Computed values

According to rev-vdW-DF2, the reaction Al(Me-amd)(CH3)* → Al(CH3)* + Me-amd* on Al-terminated NiAl(100) (Me-amd: N,N'-dimethylacetamidinate) has an Al-N bond length in the transition state (breaking bond) of 2.50 angstrom, an absolute value of the transition-state imaginary frequency, frozen slab of 77 cm^-1 and a zero-point energy contribution to the forward activation barrier of 0.01 eV.
According to rev-vdW-DF2, the reaction Al(CH3CH(CH2)CH3)(Me-amd)* → Al(CH3CH(CH2)CH3)* + Me-amd* on Al/Cu-terminated θ-CuAl2(101) (Me-amd: N,N'-dimethylacetamidinate) (remark: DFT didn't follow the whole path) has an Al-N bond length in the transition state (breaking bond) of 2.97 angstrom, an absolute value of the transition-state imaginary frequency, frozen slab of 75 cm^-1, a total net Bader charge of the adsorbed species in the TS geometry of -0.37 e and a zero-point energy contribution to the forward activation barrier of 0.00 eV.